First-principles data

[scalar-relativistic CCSD(T)] an isolated pair of neutral Si and P atoms, lowest electronic state found, head-on collision, by centre-of-mass energy (remark: not checked against measurements): distance of closest approach (at 1 eV) = 1.563 Å, distance of closest approach (at 3 eV) = 1.503 Å, distance of closest approach (at 10 eV) = 1.364 Å, distance of closest approach (at 30 eV) = 1.157 Å, distance of closest approach (at 100 eV) = 0.855 Å, distance of closest approach (at 300 eV) = 0.615 Å
[HISS] (O2)_i in a-InGaZnO4, at a site beside a void where it rests at charge 0 as a triplet O2 molecule, with O bonded to no metal, and O bonded to no metal, Fermi level at the conduction band minimum, against O2 gas (remark: a learned potential made the glass; not checked against measurements, and a related check on crystals missed; without dispersion; one site in one model; includes a lasting rearrangement of the glass): formation energy (charge -1) = -0.67 eV, formation energy (charge -2) = -1.48 eV
[ωB97M-V//PBE0-D3(BJ)] gas-phase reaction ScCl3 → ScCl2 + Cl (remark: not checked against measurements): bond dissociation enthalpy at 298 K = 490.5 kJ/mol, Gibbs energy of reaction at 298 K and 1 bar = 450 kJ/mol, Gibbs energy of reaction at 500 K and 1 bar = 422 kJ/mol, Gibbs energy of reaction at 700 K and 1 bar = 393 kJ/mol
[r2SCAN+rVV10] a shorted capacitor of polar (Pca21) Hf0.5Zr0.5O2 (111) between Ru(0001) electrodes, 6 cation planes thick, ordered alloy, hcp Ru strained to fit the film, abrupt single-domain model, polarization counted from cubic fluorite, with 1/2 F added for each outermost cation at its top interface, polarized away from the top interface (remark: not checked against measurements): shift of the top interface's electron barrier from the stoichiometric interface's = -0.06 eV
[HSE06 hybrid DFT] 3C-SiC (F-43m), vacancy of C next to a vacancy of Si, 3C polytype, charge -1, spin 1/2, about Cs symmetry, nucleus: Si with 4 C at 1.83 to 1.91 Å, 1.83 Å from the atom with the most spin (remark: the isotropic part lacks core polarization): isotropic ²⁹Si hyperfine coupling a = 29.6 MHz, axial ²⁹Si hyperfine coupling b (A∥ = a + 2b) = 0.64 MHz
[ωB97M-V/SMD//B3LYP-D4] the sixth intermediate in the aqueous cleavage of the Si-N bond of Si(NH2)F2-NH2 (a cluster model of silicon nitride) by F⁻, 3 further explicit waters, etchant at 1 mol/L, associative path; at this point: adduct: Si-N Wiberg bond order (bond to the leaving group) = 0.43, intrinsic atomic orbital charge on the central Si = 1.89 e, intrinsic atomic orbital charge on the leaving N = -0.75 e, Si-O Wiberg bond order (new bond) = 0.76
[ωB97M-V//r2SCAN+rVV10] amorphous SiO2 with 4.1 OH per nm², reaction O-H* + HfCpCl3 → O-HfCl3* + CpH (HfCpCl3 = trichloro(cyclopentadienyl)hafnium), 1.45 nm² cell (remark: r2SCAN+rVV10 missed its lab check on barriers; one patch of a glass that a learned potential made; the adsorbed and transition states count from slightly different forms of the surface; the reference surface relaxed to a lower form; the slab has a lower form): activation barrier (from the adsorbed state) = 1.41 eV
[a collision-limit estimate on CCSD(T)//PBE0-D3(BJ)] gas-phase reaction MgCp2(OH2) → MgCp2 + H2O (remark: not checked against measurements; at the collision or kT/h limit): log10 of an upper bound on the high-pressure rate constant in s⁻¹ (200 °C) = 13.0
[r2SCAN meta-GGA] amorphous In-Zn oxide (In:Zn = 1:5), Zn atom (bonded to 4 O; 3.57 Å from the defect) at interstitial H (charge +1; as a hydroxyl; nearest metals Zn at 2.4 Å, Zn at 2.5 Å, Zn at 2.6 Å, Zn at 2.6 Å and Zn at 2.7 Å) (remark: such values missed their lab check; a learned potential made the glass; includes a lasting rearrangement of the glass): quadrupole coupling C_Q of ⁶⁷Zn = 9.0 MHz, field-gradient asymmetry η = 0.58
[HISS] O dangling bond (backed by two Hf) with F in place of the O near the interface of amorphous HfO2 on monolayer WSe2, 1.1 Å into the amorphous HfO2 from interface 1 (remark: one site in one model; not checked against measurements): passivation reaction energy (negative if exothermic) exchanging atoms with F2 molecules and O2 molecules (Fermi level at mid-gap of monolayer WSe2) = -1.52 eV
[r2SCAN meta-GGA] a-In–Ga–Zn–O with cation ratio In:Ga:Zn = 1:1:2, Zn atom (bonded to 5 O; 3.01 Å from the defect) at interstitial H (charge -1; as H on metal; nearest metals Zn at 1.7 Å, Zn at 1.7 Å, Zn at 2.7 Å, In at 2.9 Å and Zn at 3.0 Å) (remark: such values missed their lab check; a learned potential made the glass; usually not the lowest form at this charge): quadrupole coupling C_Q of ⁶⁷Zn = 10.2 MHz, field-gradient asymmetry η = 0.81
[r2SCAN meta-GGA] a-In–Ga–Zn–O with cation ratio In:Ga:Zn = 2:1:3, Zn atom (bonded to 4 O; 3.74 Å from the defect) at an O vacancy holding one H (charge +1; as H on metal; the missing O was bonded to 1 In and 2 Zn; nearest metals Zn at 2.0 Å, Zn at 2.2 Å, In at 2.5 Å, Zn at 3.0 Å and In at 3.1 Å) (remark: not checked against measurements; a learned potential made the glass; without the cell's charged background, about 0.2 eV higher per unit of positive charge; with the core hole its sign may differ): initial-state Zn 1s binding-energy shift (relative to its element's mean in the defect-free film) = -0.12 eV, initial-state Zn 1s binding-energy shift (relative to the same atom without the defect) = -0.08 eV
[HSE06 on r2SCAN geometries] InGaZnO4 (space group R3m) doped with 1.4×10²¹ cm⁻³ Ge on 11.1% of the Zn sites, crystal with Ga and Zn in separate layers, periodic array of neutral dopants, at the undoped r2SCAN lattice, no spin-orbit coupling (remark: this method missed its lab check): rise of the absorption edge (undoped host with as many electrons in rigid bands) = 1.902 eV, optical effective mass (undoped host with as many electrons in rigid bands) = 0.619 m_e, unscreened plasma energy (undoped host with as many electrons in rigid bands) = 2.46 eV
[vdW-DF2] N2 on (1×1)-H/Ru(0001), H at fcc sites, coverage 0.99 per nm², intact (remark: not checked against measurements): adsorption energy (negative if bound) = -0.10 eV
[transition-state theory on optB88-vdW//r2SCAN+rVV10] OH-terminated amorphous HfO2 (6.7 OH nm⁻²), reaction O-H* + HfCp(OMe)3 → O-Hf(C5H5)(OMe)2* + MeOH (HfCp(OMe)3 = (cyclopentadienyl)trimethoxohafnium), 1.19 nm² cell, gas at 10 Pa (remark: r2SCAN+rVV10 missed its lab check on sticking probabilities; one patch of a glass that a learned potential made): Arrhenius activation energy of the reaction from the adsorbed state (250 °C) = 0.72 eV, log10 of the rate constant of the reaction from the adsorbed state in s⁻¹ (250 °C) = 6.8, log10 of the reaction probability per collision (250 °C) = 0.0
[PBE0-D3(BJ)/SMD//B3LYP-D4 with no outer waters] aqueous conversion of [Fe(C2H4NO2)2(H2O)2]⁺ (octahedral, sextet, ligand bound by 2 amine N and 2 carboxyl O) to [Fe(C2H4NO2)(C2H5NO2)(OH)(H2O)3]⁺ (octahedral, sextet, ligand bound by 1 amine N and 1 carboxyl O, protonated at amine N), balanced by liquid water; ligand, in any protonation state: glycinate (remark: not checked against measurements): standard Gibbs energy change at 25 °C = 29.7 kJ/mol